DFT results

- (0 1 0) monoclinic zirconia surface, 5.2-Å-thick slab: PBEsol surface energy per unit area 2.42 J/m2; vs lab value: ZrO2 (monoclinic, P21/c): mean surface energy 1.9 J/m² (surface enthalpy, derived from experimental data)
- (1 0 0) Ti₃Pt₃Ge₂Si surface [No. 119], 6.3-Å-thick slab: PBE surface energy per unit area 1.94 J/m2
- (0 1 0) Be₃ZnSTeSe₂ surface [No. 8], 7.6-Å-thick slab: LDA (remark: doubtful: it includes the strain energy of another functional's geometry) surface energy per unit area 0.96 J/m2
- Hf2TiC3 [Immm], (001) surface, 4.8 Å film: PBEsol surface energy per unit area 3.92 J/m2
- (0 0 1) marcasite iron ditelluride surface [No. 58], 9.7-Å-thick slab: PET-MAD-S 1.6 (machine-learned potential) surface energy per unit area 1.06 J/m2
- (0 1 0) Ga₃P₂As surface [No. 44], 11.8-Å-thick slab: SCAN (remark: doubtful: it includes the strain energy of another functional's geometry) surface energy per unit area 0.90 J/m2
- tantalum nitride (TaN) [No. 187], (112̄0) slab, 7.3-Å-thick slab: LDA (VWN) (remark: doubtful: it includes the strain energy of another functional's geometry) surface energy per unit area 3.64 J/m2
- (0 0 1) MnP-type PdSn surface, 9.4-Å-thick slab: PET-OMAD-S (machine-learned potential) surface energy per unit area 1.01 J/m2
- (1 1 0) Ni₂Cu₃ surface [No. 139], 5.3-Å-thick slab: PBEsol surface energy per unit area 2.20 J/m2
- (1 1 0) InGaSe₂ surface [No. 123], 11.3-Å-thick slab: PBEsol surface energy per unit area 0.29 J/m2
- (112̄0) WMoC₂ surface [No. 187], 8.7-Å-thick slab: r2SCAN surface energy per unit area 3.76 J/m2
- (1 1 0) rock-salt tin telluride surface, 9.0-Å-thick slab: PBE surface energy per unit area 0.19 J/m2
- (0 1 0) HfTaNbC₃ surface [No. 44], 6.7-Å-thick slab: PBEsol surface energy per unit area 1.76 J/m2
- Ta2CrSi6 [C222], (001) surface, 6.5 Å film: r2SCAN+rVV10 (remark: doubtful: it includes the strain energy of another functional's geometry) surface energy per unit area 2.58 J/m2
- (101̄0) HfTiN₂ surface [No. 164], 10.5-Å-thick slab: PET-OMat-S (machine-learned potential) surface energy per unit area 1.55 J/m2
- MoP [P-6m2], (11-20) surface, 6.5 Å film: PBE surface energy per unit area 2.30 J/m2
- (112̄0) NiPt surface [No. 187], 6.7-Å-thick slab: PBEsol surface energy per unit area 2.25 J/m2
- (1 1 0) Heusler Ni₂MgSn surface, 10.8-Å-thick slab: PBE+rVV10L (remark: doubtful: it includes the strain energy of another functional's geometry) surface energy per unit area 1.23 J/m2
- Ru2Co3Si5 [P4/mmm], (110) surface, 6.1 Å film: PBEsol surface energy per unit area 1.38 J/m2
- lanthanum nickel borocarbide (LaNi₂B₂C) [No. 139], (1 0 0) slab, 7.5-Å-thick slab: WC (remark: doubtful: it includes the strain energy of another functional's geometry) surface energy per unit area 2.06 J/m2
- (0 0 1) AuGa surface [No. 62], 9.5-Å-thick slab: PET-OMAD-S (machine-learned potential) surface energy per unit area 0.95 J/m2
- SbAs [R3m], (11-20) surface, 4.0 Å film: AM05 surface energy per unit area 0.30 J/m2
- GaAl3PAs3 [Cm], (010) surface, 6.0 Å film: WC surface energy per unit area 0.86 J/m2
- (0 0 1) rock-salt hafnium nitride surface, 9.0-Å-thick slab: r2SCAN surface energy per unit area 1.74 J/m2
- (1 0 0) D022 VNi₃ surface [No. 139], 7.1-Å-thick slab: PBE surface energy per unit area 2.65 J/m2
- (0 1 0) WMoGeSi₃ surface [No. 38], 4.6-Å-thick slab: PET-MAD-S 1.6 (machine-learned potential) surface energy per unit area 2.04 J/m2
- (1 0 0) GeSiO₄ surface [No. 31], 5.5-Å-thick slab: LDA surface energy per unit area 1.52 J/m2
- Ba2MnO3 [C2/c], (001) surface, 6.3 Å film: PBE (remark: not the ground state) surface energy per unit area 0.61 J/m2
- (1 1 0) AuIn₄ surface [No. 68], 11.4-Å-thick slab: PBE surface energy per unit area 0.43 J/m2
- (112̄0) GaBSb₂ surface [No. 156], 7.9-Å-thick slab: PBE (remark: doubtful: it includes the strain energy of another functional's geometry) surface energy per unit area 0.28 J/m2
- InAlZnO4 [R3m], (11-20) surface, 6.6 Å film: PET-OMat-S (machine-learned potential) surface energy per unit area 1.02 J/m2
- (1 1 0) TiNbSi₄ surface [No. 22], 4.2-Å-thick slab: rev-vdW-DF2 (remark: doubtful: it includes the strain energy of another functional's geometry) surface energy per unit area 2.14 J/m2